Compound & Space group & System & Functional & Result \\
\hline
La$_{2}$RuBiO$_{6}$ & R3, no. 146 & pressure: 2.5 GPa & GGA-PBE & D$_{calc}$ 7.795 g cm⁻³; mean NN distance 2.156 Å; minimum distance from La to its nearest neighbors 2.385 Å; longest La bond length in the first coordination shell 2.579 Å \\
Ga6PN5 & P31m & +1.5% biaxial strain in the (0001) plane, other dimensions held & MACE-MPA-0 (machine-learned potential) & strain energy E$_{s}$ 4.957 meV/atom; mean in-plane stress σ$_{∥}$ (positive = tensile) 3.897 GPa \\
MgLi & P$\bar{6}$m2, no. 187 & -0.75% isotropic strain within the (10$\bar{1}$0) plane & GGA-PBE & lowest ω$_{opt}$(Γ) (< 0 if imaginary) 146.1 cm⁻¹ \\
ScInZn$_{3}$O$_{6}$ & R3m, no. 160 & - & GGA-PBEsol & hole effective mass (harmonic mean over directions) 1.085 m_0 \\